Computed values

r2SCAN+rVV10 predicts that TaCl4 [C2/m] (at 600 kelvin) has a cutoff frequency for 50% of the phonon heat transport of 46 cm⁻¹ and a cutoff frequency for 90% of the phonon heat transport of 134 cm⁻¹. r²SCAN predicts that hexagonal YH3 [P-3c1] (remark: has imaginary modes; without LO-TO splitting) has a highest phonon wavenumber at q = 0 (without LO–TO splitting) of 1379 cm⁻¹.